DFT results

With DFT (r2SCAN), we obtain for Ge substituting for P (next to 1 Al, 2 Ga and 1 In) in Al3Ga4InP8 in P-42m, No. 111 (1 in 16) (remark: doubtful) a substitution energy E_sub of 1.89 eV.
With DFT (r2SCAN), we obtain for Fe substituting for Mn in Al5Mn2V in I4/mmm, No. 139 (1 in 8) (remark: doubtful) an average DOS within approximately ±0.4 eV of the Fermi level of 0.421 states/eV per atom, a spin polarisation of the electronic states near the Fermi level of -25.35 %, a total magnetic moment per cell of 18.21 μ_B and a largest atomic spin magnetic moment of 2.928 μ_B.
With DFT (r2SCAN), we obtain for Bi2Au7AgIn4Sb2 in Cm, No. 8 an average DOS within approximately ±0.4 eV of the Fermi level of 0.378 states/eV per atom.
Calculations on Li4OBrCl in Cmcm, No. 63 with PBEsol+D3 yield a calculated electronic band gap of 4.99 eV.
Calculations on a neutral Si vacancy in PtTiSi in P6_3mc, No. 186 (36-atom cell) with DFT (r2SCAN) yield an average displacement of first-nearest-neighbor atoms away from the defect site of -0.038 Å and a maximum host-atom displacement of 0.136 Å.
With r2SCAN+D3(BJ)-ATM+SOC, we obtain for ZrIn3Y3Te8 in R-3m, No. 166 an enthalpy of formation of -1.12 eV/atom.
Calculations on As substituting for O (site 8 of 9) in Ti5O9 in P-1 (1 in 18) with r2SCAN+D3(BJ) (remark: doubtful: the run may have ended in a false, metastable or unconverged electronic or spin state) yield an average DOS within approximately ±0.4 eV of the Fermi level of 0.386 states/eV per atom, a spin polarisation of the electronic states near the Fermi level of 44.06 %, a total magnetic moment per cell of 2.963 μ_B and a largest atomic spin magnetic moment of 0.505 μ_B.
With DFT (r2SCAN), we obtain for ZrPdCoSi2 in F222, No. 22 a bulk modulus B0 of 185 GPa.